Calculated properties

Cr3SnC6SbTe2 (space group P3m1) was studied in DFT (r2SCAN), where its volume equals 19 Å³ per atom.